Simulation summary

Q: What does PBEsol give for Cu diffusion along the coincidence interface of Rh(111) with O-terminated α-quartz SiO2(0001) (matched at 13:4 surface cells, rotated by 13.9°, SiO2 strained by -1.5% and -1.5%) (remark: the same calculation in r2SCAN missed its lab check; an idealized interface)?
A: The relative stability of substitutional Cu (energy above the lowest-energy Cu state there) is 0.00 eV, the relative energy of the substitutional Cu–vacancy pair on Rh sites, referenced to the most stable Cu state there is 0.08 eV and the Cu interstitial(cy) energy relative to the Cu ground-state configuration there is 0.49 eV.

Q: What does PBEsol give for Cu diffusion along the coincidence interface of Rh(111) with β-Si3N4(0001) (matched at 25:3 surface cells, rotated by 30°, Si3N4 strained by 2% and 2%) (remark: the same calculation in r2SCAN missed its lab check; an idealized interface)?
A: The relative stability of substitutional Cu (energy above the lowest-energy Cu state there) is 0.00 eV, the relative energy of the substitutional Cu–vacancy pair on Rh sites, referenced to the most stable Cu state there is 0.76 eV and the Cu interstitial(cy) energy relative to the Cu ground-state configuration there is 0.95 eV.